- CdHfO₇Si₂ (space group C2): DFT (r2SCAN) density 5.684 g/cm³, mean distance to the nearest neighbour 1.717 Å, lattice constant a 6.804 Å, lattice constant c 4.717 Å, β of the conventional cell 102.5 °
- CuMg₂ (space group P3̄m1), using the Al₂Cu cell parameters: DFT-PBEsol computed band gap 0.00 eV; vs experimental value: unstrained CuMg2 (Fddd): band gap = 0 eV (metallic, no gap)
- CdMgTe₂ (space group P4̄m2): DFT (r2SCAN) volume 34.5 Å³ per atom
- Pt₄Rh₅ (space group I4/mmm), -0.75% [110] uniaxial strain: SevenNet-l3i5 (machine-learned potential) energy relative to the unstrained cell 0.342 meV/atom, uniaxial stress, positive in tension -0.967 GPa
- AlIn₄N₃Sb₂ (space group Cm): PET-OMAD-S (machine-learned potential) formation energy -0.06 eV per atom
- SrLu2HfO6 (space group R-3), +2% biaxial strain in the (0001) plane, other dimensions held: PET-OMat-S (machine-learned potential) energy relative to the unstrained cell 11.89 meV/atom, mean in-plane stress, positive in tension 6.043 GPa
- BiCaF₆ (space group P3): DFT-PBEsol energy relative to the R-3 order 15.33 meV/atom
- Br₂Cl₂K₂Mg (space group I4/mmm): DFT-PBEsol hole mass (harmonic mean over directions) 1.685 m_e